We ran G0W0 from r2SCAN on Ba3La4O9 in No. 146 (start: r²SCAN) and found that its G₀W₀/r²SCAN gap difference E_g(direct) − E_g(fundamental) is 0.00 eV.
We ran PBEsol on La4PdCu3 in No. 25 and found that its bulk modulus B is 54 GPa.
We ran r2SCAN on the (100) surface of pyrite-type CdS2 in Pa-3 (remark: on (100), next to S) and found that its kinetic barrier to dissociation of surface-bound H2 with the r2SCAN meta-GGA is 1.22 eV, its r2SCAN activation energy for H2 dissociation from the gas phase is 1.151 eV and its H2 dissociation TS energy (r2SCAN) is 1.15 eV.
We ran r2SCAN+rVV10 on the La4In2O(112) surface in No. 139 and found that its work function Φ is 3.38 eV.
When BaNdMn2O5 in No. 123 is calculated with r2SCAN, the modulus of elasticity in shear is 78 GPa and the Young's modulus E is 196 GPa.
We ran B3LYP on NaCu15Al16Se24S8 in No. 1 and found that its formation energy from the elements is -0.98 eV atom⁻¹.
We ran r2SCAN on ordered PdIn0.5Al0.5 in No. 123 and found that its atomic volume is 15.8 Å³/atom.
When the Mg7Au2In(100) surface in No. 139 is calculated with r2SCAN, the work function Φ is 3.88 eV.
When the Sc6O5(10-1) surface in No. 12 is calculated with r2SCAN, the work function Φ is 2.46 eV.
We ran r2SCAN on the Mn6Fe7(20-25) surface in No. 160 and found that its surface energy is 2.25 J m⁻².
We ran r2SCAN on orthorhombic perovskite CdHfO3 and found that its net spin moment is 0.00 μB per atom.
We ran PBEsol on Ir3B2 in No. 43 and found that its bulk modulus B is 304 GPa.
We ran r2SCAN+rVV10 on CrTi3Te8 in No. 12 and found that its atomic volume is 27.1 Å³/atom.
When CuHg2AlSe4 in No. 82 is calculated with r2SCAN, the net spin moment is 0.00 μB per atom.
When Ba3PtZn2 in No. 62 is calculated with r2SCAN, the modulus of elasticity in shear is 8 GPa and the Young's modulus E is 22 GPa.
We ran r2SCAN+rVV10 on CuC6O2NH4 in No. 14 and found that its atomic volume is 9.5 Å³/atom.
When Pr2UN3 in C2/m is calculated with r2SCAN+rVV10 (remark: 4f moments left out), the net spin moment is 0.00 μB per atom.
When the CaAg2Te2(011) surface in No. 62 is calculated with r2SCAN+rVV10, the surface energy is 0.41 J m⁻².
When Zn16Ga8PO16N7 in No. 6 (gap: own, wavelength: 589, thickness: 500) is calculated with r2SCAN with independent particles and B3LYP's gap, where absorption reaches 1 per μm (remark: by direct transitions alone, 0.10 eV above the indirect gap), the absorption onset (α = 1 μm⁻¹) is 2.49 eV.
We ran r2SCAN on HfNiBi in No. 51 and found that its formation energy from the elements is -0.39 eV atom⁻¹.
When TlBC4N4 in No. 88 is calculated with G0W0 with the Bethe-Salpeter equation (from r2SCAN), the calculated E_g^opt (G0W0+BSE) is 6.57 eV, the lowest direct excitonic transition energy from G₀W₀ and the Bethe–Salpeter equation is 6.58 eV and the calculated binding energy of the exciton associated with the optical gap is 1.47 eV.
When the GaTi8Nb8Sb7O48(11-2) surface in No. 1 is calculated with r2SCAN, the surface energy is 0.89 J m⁻².
When the (11-20) surface of W2Ni3Si in P63/mmc is calculated with the study of adsorption in HSE06+D4 (starting from r2SCAN's structures), the O adsorption energy (HSE06+D4) is -1.61 eV.
When GeSeS in No. 14 is calculated with derived from HSE06, and from the study of doping limits (r2SCAN+rVV10, against HSE06's band edges), the energy span from the hole-doping limit to the electron-doping limit is 2.81 eV.
When Ga3O3(AsO4) in R3m (no spin) is calculated with r2SCANh, the formation energy from the elements is -1.85 eV atom⁻¹.
We ran r2SCAN on Ti4Sb3 in No. 220 and found that its net spin moment is 0.00 μB per atom.
We ran r2SCAN on the Ba2BiF2(102) surface in No. 139 and found that its surface energy is 0.44 J m⁻².
We ran r2SCAN on chalcopyrite MgSiAs2 in I-42d and found that its modulus of elasticity in shear is 32 GPa and its Young's modulus E is 83 GPa.
When the In3Sn(001) surface in No. 12 is calculated with RPBE (remark: relaxed again to a volume 9% larger than its try's), the E_ad of H using RPBE is 0.85 eV, the OH adsorption energy (RPBE) is 0.40 eV and the DFT-RPBE adsorption energy of atomic hydrogen minus that of OH is 0.45 eV.
We ran HSE06 on CaFe2O4-type BaLa2O4 and found that its calculated E_g (direct) is 4.66 eV, its theoretical density is 6.36 g/cm3 and its decomposition energy (negative if stable) is 3 meV per atom.
When Ag2ZnSnS4 in I-42m is calculated with r2SCAN, the high-frequency dielectric constant ε_∞ (r2SCAN) is 6.93.
When the LiBiSi2O6(110) surface in No. 15 is calculated with r2SCAN, the E_vac − E_VBM is 7.82 eV.